Within ωB97M-V/SMD//B3LYP-D4, the first TS of the aqueous Ti(OH)3-OTi(OH)3 + H3PO4 reaction (Ti-O bond breaking, cluster model of TiO2) (2 further explicit waters, etchant at 1 mol/L, a path on which the metal first binds the new group; at this point: Ti-O forms) is found to have a Wiberg bond index (WBI) for the Ti-O bond to the departing group of 0.96, an IAO charge on the central Ti atom of 1.52 e, a partial charge on the leaving oxygen from intrinsic atomic orbital analysis of -0.71 e and a Ti-O Wiberg bond order (forming bond) of 0.06.

Within ωB97M-V/SMD//B3LYP-D4, TS2 for cleavage of the Ti–O bond of the TiO2 model cluster Ti(OH)2F-OTi(OH)3 by HF in water (3 further explicit waters, etchant at 1 mol/L, a path on which the metal first binds the new group; at this point: Ti-O breaks) is found to have a Wiberg bond index (WBI) for the Ti-O bond to the departing group of 0.06, an IAO charge on the central Ti atom of 1.46 e and a partial charge on the leaving oxygen from intrinsic atomic orbital analysis of -0.70 e.

Within ωB97M-V/SMD//B3LYP-D4, IM2 (aqueous Ti–O cleavage by HF2⁻, Ti(OH)3-OTi(OH)3 cluster model of TiO2) (2 further explicit waters, etchant at 1 mol/L, a path on which the metal first binds the new group; at this point: with the bond whole and a new group other than water on the metal) is found to have a Wiberg bond index (WBI) for the Ti-O bond to the departing group of 0.58, an IAO charge on the central Ti atom of 1.44 e and a partial charge on the leaving oxygen from intrinsic atomic orbital analysis of -0.77 e.

the second intermediate in the aqueous cleavage of the Ti-O bond of Ti(OH)3-OTi(OH)3 (a cluster model of TiO2) by acetic acid (3 further explicit waters, etchant at 1 mol/L, a path on which the metal first binds the new group; at this point: with the bond whole and a new group other than water on the metal) was studied in ωB97M-V/SMD//B3LYP-D4, where its Wiberg bond index (WBI) for the Ti-O bond to the departing group equals 0.45, its IAO charge on the central Ti atom equals 1.49 e and its partial charge on the leaving oxygen from intrinsic atomic orbital analysis equals -0.82 e.